DFT results

Compound & System & Theory & Remark & Log10 of the equilibrium fractional coverage by the intact molecule, ignoring reactions (250 °C) \\
\hline
amorphous SiO2 with 4.1 OH/nm² & (1,3-cyclohexadiene)(methylcyclopentadienyl)iridium adsorbed on a full inhibitor layer of (dimethylamino)trimethylsilane (bound by SiMe3(NMe2) + H* → SiC3H9* + C2H7N; 2.8 per nm²), 1.45 nm² cell, gas at 10 Pa & transition-state theory on HSE06-D3(BJ)//r2SCAN+rVV10 & not checked against measurements; one patch of a glass that a learned potential made; the slab has a lower form; with estimated vibrations & -8.7 \\